First-principles data

With optB88-vdW//rev-vdW-DF2, we obtain for atomic H adsorbed on Ru(0001) precovered with 2.0 tmm per nm² (1.02 nm² cell, tmm: trimethylenemethane) (remark: the same calculation in rev-vdW-DF2 missed its lab check on clean surfaces) a formation energy E_f with respect to gaseous H2 of -0.56 eV and an adsorption energy penalty vs. the clean surface (positive = weaker binding) of -0.01 eV.
With optB88-vdW//rev-vdW-DF2, we obtain for N(CH3)2 adsorbed on Mo(110) precovered with 10.7 O per nm² (1.12 nm² cell) (remark: the same calculation in rev-vdW-DF2 missed its lab check on clean surfaces; the layer has a lower arrangement that the search missed) a ΔE_form with CH4, NH3 and H2 gases as the energy reference of 0.57 eV and an adsorption energy penalty vs. the clean surface (positive = weaker binding) of 0.09 eV.